DFT results

Formula, Symmetry, Theory, Remark, Highest phonon wavenumber at q = 0 (without LO–TO splitting) [1/cm]
RuW3, Immm, GGA-PBEsol, without LO-TO splitting, 214